Q: What does r²SCAN give for a neutral Sb vacancy (next to 10 Ti) in monoclinic ZnTi₁₀Sb₅ (space group C2, No. 5) (32-atom cell)?
A: The average outward relaxation of the first-neighbor shell around the defect is -0.137 Å and the max. displacement of host atoms is 0.441 Å.

Q: What does AM05 give for Bi replacing Sn in tetragonal SnCuAg₂S₄ (space group I-4, No. 82) (1 in 4)?
A: The DOS within ~0.4 eV of EF is 0.556 states/eV per atom.